Simulation summary

r²SCAN gives BaRhGe (space group P21/c) a volume of 27.0 Å³/atom.